{"compound": "tetragonal CsLaSi2O6", "space_group": "P4/mmm, No. 123", "method": "PBEsol", "electron effective mass m* [m_e]": 0.26}
{"compound": "monoclinic V2OH2F2", "space_group": "C2/c, No. 15", "system": "+3.6% shear strain between [010] and [001]", "method": "optB88-vdW", "remark": "doubtful", "electron effective mass m* [m_e]": 2.35}
{"compound": "orthorhombic C14H8Se2", "space_group": "Pbca, No. 61", "system": "at 2 GPa", "method": "HSE06+D3", "electron effective mass m* [m_e]": 1.65}
{"compound": "rhombohedral Mg4Ge3Se5Te2", "space_group": "R3m, No. 160", "method": "r2SCAN", "electron effective mass m* [m_e]": 0.26}
{"compound": "cubic VCoGe", "space_group": "F-43m, No. 216", "method": "rMS-RPBEl", "electron effective mass m* [m_e]": 0.44}
{"compound": "monoclinic CaSeO3", "space_group": "P21/c, No. 14", "system": "+1.5% biaxial strain in the (010) plane, other dimensions held", "method": "PBEsol", "electron effective mass m* [m_e]": 1.22}
{"compound": "C2H7N3S2", "space_group": "P-1", "method": "SOGGA", "electron effective mass m* [m_e]": 1.62}
{"compound": "orthorhombic HfGe2SiO8", "space_group": "Pmmn, No. 59", "method": "GAM", "electron effective mass m* [m_e]": 0.32}
{"compound": "Bi2CuAgO4", "space_group": "P-6m2", "method": "EV93", "electron effective mass m* [m_e]": 0.47}
{"compound": "C5H5ClIAs", "space_group": "P21/m", "method": "TASK", "remark": "doubtful", "electron effective mass m* [m_e]": 1.71}
{"compound": "CuInSi2O6", "space_group": "R3", "method": "TM", "electron effective mass m* [m_e]": 0.35}
{"compound": "AgAlZr2O6", "space_group": "Pmm2", "method": "r2SCAN", "electron effective mass m* [m_e]": 0.50}
{"compound": "orthorhombic Ba2Lu2O5", "space_group": "Ima2, No. 46", "system": "+1.5% biaxial strain in the (100) plane, other dimensions held", "method": "r2SCAN", "electron effective mass m* [m_e]": 0.51}
{"compound": "dolomite-type MgCdC2O6", "space_group": "R-3", "method": "r2SCAN", "electron effective mass m* [m_e]": 0.89}
{"compound": "WS2", "space_group": "P-6m2", "method": "LDA+SOC", "electron effective mass m* [m_e]": 0.56}
{"compound": "CaGe2O5", "space_group": "P-1", "method": "AM05", "electron effective mass m* [m_e]": 0.34}
{"compound": "trigonal MgHg3SeTe3", "space_group": "P3m1, No. 156", "method": "AK13", "remark": "doubtful: the gap is so narrow that the bands may be inverted", "electron effective mass m* [m_e]": 0.06}
{"compound": "monoclinic C8H8Br4", "space_group": "P21/c, No. 14", "system": "at 2 GPa", "method": "r²SCAN+D3(BJ)", "remark": "doubtful", "electron effective mass m* [m_e]": 2.09}
{"compound": "Rb2CaSe2O8", "space_group": "R-3m", "system": "on the lattice of Rb2PbSe2O8", "method": "revTPSS", "electron effective mass m* [m_e]": 0.51}
{"compound": "rhombohedral SrLa2SnO6", "space_group": "R3, No. 146", "system": "+2% biaxial strain in the (0001) plane", "method": "HSE06", "electron effective mass m* [m_e]": 0.50}
{"compound": "monoclinic Pb2Sn3O8", "space_group": "C2/m, No. 12", "method": "r2SCAN", "electron effective mass m* [m_e]": 0.41}
{"compound": "MgZn2HgSe4", "space_group": "I-4", "method": "PBEsol", "electron effective mass m* [m_e]": 0.08}
{"compound": "trigonal In4Ga2Se5S", "space_group": "P3m1, No. 156", "system": "-1.2% uniaxial strain along [1-100]", "method": "HSE06+D3", "remark": "doubtful: the cell may not be fully relaxed", "electron effective mass m* [m_e]": 0.16}
{"compound": "Ge2Bi2Se5", "system": "sheet, +1% biaxial strain in its plane", "method": "LDA", "electron effective mass m* [m_e]": 0.11}
{"compound": "SnB2O3F2", "space_group": "P31m", "method": "r2SCAN", "electron effective mass m* [m_e]": 1.11}
{"compound": "ICl3", "space_group": "P-1", "system": "at 0.5 GPa", "method": "HSE06+D3", "electron effective mass m* [m_e]": 0.63}
{"compound": "BiS2", "space_group": "C2/m", "system": "+1.6% uniaxial strain along [001]", "method": "r²SCAN+rVV10", "electron effective mass m* [m_e]": 0.45}
{"compound": "tetragonal BeCd3S4", "space_group": "I-42m, No. 121", "system": "-1% uniaxial strain along [110]", "method": "TASK", "electron effective mass m* [m_e]": 0.25}
{"compound": "GaAl3P2Sb2", "space_group": "Amm2", "system": "-3% uniaxial strain along [001]", "method": "HSE06", "electron effective mass m* [m_e]": 0.21}
{"compound": "Sn3SSe5", "space_group": "Cm", "method": "r²SCAN+rVV10", "remark": "doubtful", "electron effective mass m* [m_e]": 0.34}
{"compound": "trigonal HfZr2S4Se2", "space_group": "P-3m1, No. 164", "method": "rev-vdW-DF2", "electron effective mass m* [m_e]": 0.52}
{"compound": "monoclinic C13H10P4O5", "space_group": "C2, No. 5", "method": "TASK", "remark": "doubtful", "electron effective mass m* [m_e]": 4.07}